Crystal, Space group, Case, Theory, Remark, Result
Pb₂ZnBeAs₄, "C2, no. 5", -, r²SCAN, -, ΔE vs. I4̄2m order -4.708 meV per atom
Ta₂Ru₂C₃, "C2/m, no. 12", -, MACE-MPA-0 (machine-learned potential), -, bulk modulus B0 205 GPa
AlAgGeS₄, "C2, no. 5", -, HSE06, doubtful: it includes the strain energy of another functional's geometry, ΔE vs. I4̄ order 54.66 meV per atom
Pd2CuSn4, C2/m, -, r²SCAN, -, DOS within ~0.2 eV of EF 0.314 states/eV per atom
Ga₃Au₃Se₄Te₂, -, "isolated sheet, on the lattice of In3Ga3Se4Te2", PBEsol, -, DOS within ~0.2 eV of EF 0.284 states/eV per atom
InBiCu₂Se₄, "I4̄2m, no. 121", -, vdW-DF3-opt2, -, theoretical bandgap 0.65 eV
alpha-CF₄, -, +0.5% biaxial strain in the (001) plane, G0W0+BSE, -, lowest direct exciton binding energy 3.631 eV; lowest optically allowed excitonic transition energy 12.03 eV; refractive index at 589 nm including excitonic effects 1.295
B1 CdTe, -, -, LAK, -, DOS within ~0.2 eV of EF 0.431 states/eV per atom; Fermi-surface average of vF 4.475 10⁵ m/s
ordered In₀.₈Ga₀.₂P, "R3̄m, no. 166", -, r²SCAN, -, crystallographic density Dx 5.698 g/cm^3; average nearest-neighbor distance 2.695 Å; cell length a 3.830 Å; lattice constant c 47.08 Å; mean distance d_avg of the 6 nearest atoms from the P site 2.712 Å
Ir₂FeIn, "Fm3̄m, no. 225", -, r²SCAN, -, magnetic moment per atom 1.17 Bohr magnetons per atom
HfMnC, P-62m, -, rSCAN, -, theoretical bandgap 0.00 eV
Y3C, R-3m, at 1.5 GPa, PBEsol, -, DOS within ~0.2 eV of EF 1.032 states/eV per atom; Fermi-surface average of vF 1.985 10⁵ m/s
Al₂La₄O, "I4/mmm, no. 139", -, HSE06, -, minimum optical phonon frequency ω_min at the Γ point (imaginary modes negative) 44.83 cm-1
Rh4CuNiAl6, C2/m, -, vdW-DF-cx, doubtful: it includes the strain energy of another functional's geometry, E_form -0.83 eV/atom
SnMg₃SeTe₃, "R3m, no. 160", -, LDA, -, V/N 25.6 Å^3/atom
Cd₄SnS₃Se₂, "C2/m, no. 12", -, r²SCAN, -, E_form -0.63 eV/atom
SnBa₂Se₂S₂, "P2₁/m, no. 11", -, evGW0@PBEsol, -, theoretical minimum direct band gap 3.191 eV
GaAgSc, "P6̄m2, no. 187", -, MACE-MPA-0 (machine-learned potential), without LO-TO splitting, ω_max(Γ) 197 cm-1
SrZrSO6, P312, -, HSE06, -, theoretical bandgap 4.09 eV
Sc₂FeGe₄Sn₂, "I4/mmm, no. 139", -, r²SCAN, -, minimum optical phonon frequency ω_min at the Γ point (imaginary modes negative) 35.82 cm-1
Sn₄Ru₃, "R3̄m, no. 166", -, r²SCAN, -, bulk modulus B0 152 GPa
Ba2HfO4, I4/mmm, -, LDA, -, V/N 16.0 Å^3/atom
LaFBr2, R3m, -, DD-RSH-CAM, -, theoretical bandgap 6.30 eV
SnCdPb₆Se₈, "P2/m, no. 10", on the lattice of Pb6CdSnS8, PBEsol, -, theoretical bandgap 0.00 eV